DFT results

[r2SCAN+rVV10//rev-vdW-DF2] splitting of W(CH3)Br4* into co-products WBr4* and CH3* on the (110) face of tungsten (remark: this method puts whole depositions too far uphill): reaction energy with each species adsorbed separately = -1.10 eV
[RPBE//rev-vdW-DF2] the reaction Mo(CH3C(O)CC(CH3)O)(acac)* → Mo(acac)* + CH3C(O)CC(CH3)O* on Mo(110) precovered with 11.4 O per nm², 1.75 nm² cell, acac: acetylacetonate (remark: this method puts whole depositions too far uphill; the layer rearranges into a higher form than its reference, and a lower one may exist; an adsorbed state may be short-lived; the layer has a lower arrangement that the search missed): reaction energy with each species adsorbed separately = -2.18 eV
[optB88-vdW//rev-vdW-DF2] decomposition of surface-bound CH2NH2 to surface-bound CH2 and NH2 on silicon-terminated Mo5Si3(110) (remark: not checked against measurements): reaction energy with each species adsorbed separately = -0.95 eV
[optB88-vdW//rev-vdW-DF2] CH2C(a) → CHC(a) + H(a) on the Al-terminated (100) face of NiAl (remark: not checked against measurements): reaction energy with each species adsorbed separately = -0.11 eV
[rev-vdW-DF2] elementary step SiH2I2* → SiHI2* + H* on the Si-terminated (10-12) surface of TaSi2 at a preadsorbed Si coverage of 11.8 nm⁻², 1.53 nm² surface supercell (remark: not checked against measurements): reaction energy with each species adsorbed separately = -1.14 eV
[RPBE//rev-vdW-DF2] reaction Al(iPr-amd)I* → Al(iPr-amd)* + I* on Al/Cu-terminated η2-CuAl(001) (axes b < c < a), iPr-amd: N,N'-diisopropylacetamidinate (remark: this method puts whole depositions too far uphill): reaction energy with each species adsorbed separately = 0.04 eV
[PBE0-D3(BJ) on r2SCAN+rVV10 geometries] amorphous TiO2 network, reaction Ti-O + CH3OH → Ti-OCH3 + H-O of one molecule with one Ti-O bond, averaged over 3 representative bonds (remark: the same calculation in r2SCAN+rVV10 missed its lab check on reaction energies; a learned potential made the glass; the search is unsure in glasses with a metal; at some sites the attacked bond doesn't fully break): reaction energy relative to the gas-phase molecule and the pristine glass (negative = exothermic) = 2.62 eV
[HSE06-D3(BJ)//r2SCAN+rVV10 with a ωB97M-V cluster correction] α-cristobalite SiO2(101) slab with 4.9 single Si–OH groups per square nanometer of surface, reaction O-InMe2* + H → O-InMe* + CH4 (ligand's removal by a hydrogen atom; following O-H* + InMe3 → O-InMe2* + CH4; the grafted In is bonded to one O and one OH of the surface), 1.63 nm² surface cell (remark: not checked against measurements): reaction energy after byproduct desorption, relative to the separated reactants = -1.76 eV, reaction energy ΔE_r before product desorption, referenced to the separated reactants = -1.93 eV, ΔE_des (gaseous product) = 0.16 eV